First-principles data

Calculations on Pd16Se7 (space group I-43m) with r2SCAN yield a L* (CIELAB colour) of 73, an a* coordinate in CIELAB color space of 2, a CIELAB b* of 7 and a C* value in CIELAB color space of 7.

Calculations on Pt2PuCeAs2 (space group P-3m1) with r2SCAN yield a net spin moment of 0.00 Bohr magnetons per atom.

Calculations on tungsten bronze Nb5LaK2O15 with r2SCAN yield a density of states effective mass for electrons of 2.8 m_e, a conduction band effective density of states Nc at 300 K of 1.2e+20 per cm³, a CB1–CB2 separation of 0.00 eV, an effective hole mass of 3.3 m_e, a m*_DOS,h of 5.6 m_e and a VB effective density of states at 300 K of 3.3e+20 per cm³.

Calculations on Rb2H2Se (space group C2/c) with r²SCAN+rVV10 yield an energy separation between the two highest valence bands of 0.00 eV.

Calculations on Ti2TaAg (space group P4/mmm) with r2SCAN yield a N(EF) with SOC of 0.70 per eV per atom.

Calculations on FeS2 (space group C2/m) with HSE06 yield a calculated smallest valence-to-conduction band separation at the same k-point of 2.49 eV and a calculated fundamental gap including spin–orbit effects of 1.82 eV.

Calculations on AlAg2F5 (space group Cmcm) with r²SCAN shifted to the HSE06 gap yield an index of refraction for a-polarized light (589 nm) of 1.63, a n (E ∥ b, λ = 589 nm) of 1.60 and a refractive index nc at 589 nm of 1.60.

With r²SCAN shifted to the HSE06 gap, we obtain for KV2O13I3 (space group Ima2) an index of refraction for a-polarized light (589 nm) of 2.55, a n (E ∥ b, λ = 589 nm) of 2.17 and a refractive index nc at 589 nm of 2.13.

With r²SCAN+rVV10, we obtain for C15H14BrNO2 (space group P-1) a me* at 14° from a of 1.1 m_e, a me* at 18° from the ab-plane normal of 2.0 m_e and an electron effective mass perpendicular to the ac plane of 15 m_e.

Calculations on AuFeLa2N (space group P4/mmm) with r2SCAN yield a formation energy of -0.88 eV per atom.

Calculations on C12H12N10O10S2Zn (space group P-1) with r2SCAN yield a r2SCAN Eg w/o SOC of 3.75 eV.

With r2SCAN, we obtain for Ag4OF (space group P2/m) an on-site magnetic moment m_O of 0.15 μB.

With r²SCAN+rVV10, we obtain for Sn3AgSe4 (space group I4/mmm) a n(Ag 4d) per atom summed over filled states of 9.9, a DOS-weighted average of E − EF over occupied Ag 4d states of -3.69 eV, a n(Sn 5s) per atom summed over filled states of 1.8, a DOS-weighted average of E − EF over occupied Sn 5s states of -6.18 eV, a n(Sn 5p) per atom summed over filled states of 1.8 and a n(Se 4p) per atom summed over filled states of 4.5.

With r²SCAN+rVV10, we obtain for C15H17Cl2NO (space group Cc) a Vzz(O) of -18.6 ×10²¹ V/m², a (Vxx − Vyy)/Vzz at the O site of 0.87, a magnitude of e²qQ/h at the O site of 11.5 MHz, a highest O NQR frequency of 3.12 MHz, a Vzz(N) of -12.0 ×10²¹ V/m² and a (Vxx − Vyy)/Vzz at the N site of 0.11.

With r²SCAN+U, we obtain for FeV2P3O12 (space group P-1) a n(O 2p) per atom summed over filled states of 5.0 and a barycentre of the filled part of the O 2p band referenced to the valence band edge Ev of -4.85 eV.

Calculations on K2PuO2Cl4 (space group C2/m) with r²SCAN+U yield a formation energy of -2.23 eV per atom.